First-principles data

F₂OSn₂ [C2/m], (001) plane strained biaxially by +1% by rev-vdW-DF2 (remark: doubtful: the k-points may have missed a band edge, or a crossing of bands) -> directionally averaged hole effective mass (harmonic mean) 1.047 m₀
O₂Sc₂Te [I4/mmm] by r²SCAN -> calculated E_g (direct) 2.030 eV
Cd₄SSeTe₂ [Pm] by r²SCAN+rVV10 -> mean distance between the cadmium site and the 6 closest atoms 2.919 Å
CdMg₆S₈Zn [Cmmm] by revPBE+D3 -> directionally averaged hole effective mass (harmonic mean) 0.538 m₀
GeHf₂O₆ [C2], (100) plane strained biaxially by +1.2% by GGA-PBE (remark: doubtful) -> directionally averaged hole effective mass (harmonic mean) 3.443 m₀
orthorhombic bismuth nickel oxide [Pnma] by LDA -> cell length a 5.427 Å, b-axis lattice constant 7.452 Å, c 5.284 Å, density 9.812 g/cc, mean NN distance 2.002 Å, shortest Bi nearest-neighbour distance 2.306 Å
GeO₈Si₃ [C2/m], (001) plane strained biaxially by -0.5% by GGA-PBEsol -> calculated E_g (direct) 3.969 eV
spinel CdSe₄Y₂ [Fd3̄m], under +0.75% shear between [110] and [001] by CHGNet 0.3.0 (machine-learned potential) -> E_strain 0.050 meV per atom, shearing stress (τ) 0.068 GPa